Calculated properties

| formula | space group | case | method | remark | result |
|---|---|---|---|---|---|
| bare Si(100) p(2x2) slab with tilted dimers | - | one impact of a neutral 50 eV Ar atom, incident at 75° from the normal, on a line that passes 0.90 Å from Si at the top and 1.96 Å from Si 0.7 Å below the top, slab at 0 K | r²SCAN molecular dynamics | not checked against measurements; one trajectory, not a mean | KE of reflected Ar 38.34 eV; Ar energy retention on reflection 76.7 %; angle of reflection θr of Ar relative to the normal 71 °; total scattering angle of reflected Ar with respect to the incident beam direction 34 ° |
| HfO2 | Pca21 | H migration by the interstitial mechanism, path: the lowest for long-range travel along one line, charge +1 | HSE06 hybrid DFT | a rival form or path lies close; not checked against measurements | activation volume for migration (positive when the barrier increases with pressure) 0.4 Å³; rate of change of the diffusion barrier with equibiaxial tensile strain in the (001) plane -44 meV/%; slope of the hopping barrier versus tensile strain for uniaxial loading along [100] -14 meV/% |
| a-InGaZnO4 (low density, 4.75 g/cc) | - | Ga atom (neighbours O at 1.83, 1.89 and 1.96 Å; H at 1.57 Å; nearest metal Ga at 3.00 Å; 1.57 Å from the defect) at an O vacancy holding two H (charge +2; as one H on metal and a hydroxyl; the missing O was bonded to 1 Ga and 2 Zn; nearest metals Ga at 1.8 Å, Zn at 2.5 Å, Zn at 2.8 Å, In at 3.1 Å and Ga at 3.7 Å) | r2SCAN meta-GGA | not checked against measurements; a learned potential made the glass; without the cell's charged background, about 0.2 eV higher per unit of positive charge; with the core hole its sign may differ | Ga 1s XPS binding energy shift (initial-state approximation) referenced to the mean of all Ga sites in the defect-free film 1.26 eV; initial-state Ga 1s core-level binding energy shift relative to the same atom in the defect-free structure 0.87 eV |
| reaction Ru(cymene)* → Ru* + cymene* on Ru(10-15) | - | cymene: p-cymene | optB88-vdW//rev-vdW-DF2 | this method puts whole depositions too far uphill | ΔE_rxn (species adsorbed separately) 0.19 eV |
| pair of neutral Fe and Re atoms in vacuum | - | ΔE = E_pair − ΣE_atom, lowest electronic state identified | scalar-relativistic PBE0 | not checked against measurements | E_int at R = 0.7 Å 696.5 eV; E_int at R = 0.8 Å 386.5 eV; E_int at R = 0.9 Å 221.1 eV |
| 2% biaxially compressed free-standing ML 2H-WS2 containing one W_S defect | - | - | r²SCAN+rVV10 | - | favoured charge state q for EF in the middle of the gap 0.00 e |
| SeZn | - | H–vacancy complex (H(i)–V(Se)), charge +1, C2v symmetry, local vibrational mode: the 2nd highest of 3, a bend or wag of H across its bonds to Zn and Zn | r2SCAN meta-GGA | - | mode frequency (harmonic) 771 cm-1; harmonic vibrational frequency (64-site supercell, single k-point) 782 cm-1; harmonic LVM frequency ω after D-for-H substitution at the defect 549 cm-1 |
| splitting of SiF3–CH3 (a cluster mimicking low-k organosilica) at the Si–C bond by OH⁻ under aqueous conditions | - | microsolvated by 4 extra waters, 1 mol/L etchant, associative route | ωB97M-V/SMD//B3LYP-D4 | this method missed its lab check | Gibbs free energy of the reactant complex relative to the separated reactants at 25 °C 34.3 kJ/mol; ΔG for forming the first intermediate, an adduct, from the separate reactants at 25 °C -44.9 kJ/mol; ΔG_TS2 relative to the free reactants (Si-O bond forming, T = 25 °C) -3.5 kJ/mol; ΔG(IM2) relative to isolated reactants (adduct, T = 25 °C) -6.5 kJ/mol; Gibbs energy of the third transition state relative to the separated reactants (Si-C breaks and H transfer, 25 °C) 92.0 kJ/mol; ΔGPC relative to isolated reactants (T = 25 °C) -151.2 kJ/mol |
| α-cristobalite SiO2(101) slab with 4.9 Si-bound CH3 per nm² of surface | - | F atom (bonded to Si of the surface) of reacted XeF2 (split into CH3FXe (with CH3 from the slab, with no bond to the surface) and F (on Si)), surface coverage 0.61 nm⁻² | HSE06 ΔSCF on r²SCAN+rVV10 geometries | not checked against measurements; other products may be lower | ΔBE(F 1s) vs. F bonded to Xe in XeF2(g) 0.40 eV |
| amorphous In-Ga oxide (In:Ga = 3:1) | - | Ga atom (bonded to 4 O; 3.39 Å from the defect) at an O vacancy holding one H (charge -1; as H on metal; the missing O was bonded to 2 In and 1 Ga; nearest metals In at 2.0 Å, In at 2.0 Å, In at 3.4 Å, In at 3.4 Å and In at 3.5 Å) | LAK on r²SCAN geometries | such values missed their lab check; a learned potential made the glass; metals trap two of the electrons, and in HSE06 such forms are almost never as stable as charge +1; the sign means little, as η is near 1 | ⁷¹Ga quadrupole coupling constant (C_Q) -9.6 MHz |
| monolayer α-In2Se3 | - | εxx = εyy = +1%, geometry optimized from a polar structure, bottom metal CN = 4, top metal CN = 6 | HSE06 on r²SCAN+rVV10 geometries | not checked against measurements | valence band maximum at 0.33 of the way from Γ to M relative to the upper vacuum level -7.013 eV; EC(Γ) − E_vac,top -5.495 eV |
| nitrogen substituting for oxygen in amorphous indium gallium oxide with In:Ga = 1:2 | - | at the oxygen position bound to gallium at 1.90, 1.90 and 1.97 Å and to indium at 2.54 Å before defect formation | HSE06 hybrid DFT | a learned potential made the glass; not checked against measurements, and a related check on crystals missed; one site in one model | ΔE for filling V_O with ½N2 (q = 0 → -1, EF = E_CBM, negative if favorable) -1.67 eV; ΔE for filling V_O with ½N2 (q = +2 → -1, EF = E_CBM, negative if favorable) -1.68 eV |
| pseudomorphic In0.5Ga0.5P on GaAs(001) | - | mean line of the regular As atoms inside the GaAs in a stack | PBEsol on HSE06 geometries | one small model of the interface; the alloy is an ordered stand-in | standard deviation of the initial-state As 3d core-level shift across atoms 0.00 eV |
| clean (110) surface of molybdenum | - | H2 adsorbed on a full inhibitor layer of diethyl sulfide (bound by Et2S → C2H5S* + C2H5*; 2.6 per nm²), 1.54 nm² of surface per supercell | rev-vdW-DF2//r²SCAN+rVV10 | r2SCAN+rVV10 missed its lab check on layers' densities and losses; the reference surface relaxed to a lower form | energy of molecular adsorption, with negative values meaning bound -0.07 eV |
| Au solute atom in the Σ9 (221)/[1-10] symmetric tilt GB of face-centred cubic Cu | - | Cu-site substitution, d = 3.4 Å from the GB plane, GB area per solute 0.77 nm² | r2SCAN meta-GGA | this method missed its lab check | segregation energy relative to a substitutional site in bulk Cu (negative = favorable segregation) -0.03 eV |
| oxygen vacancy (V_O) in amorphous indium gallium zinc oxide with In:Ga:Zn = 2:1:1 | - | 171-atom cell, configuration 7, Fermi energy at the conduction band edge, ½O2 reference | HISS | a learned potential made the glass; not checked against measurements | formation energy at the most stable site in charge state +2 2.47 eV; formation energy at the most stable site in charge state 0 2.65 eV |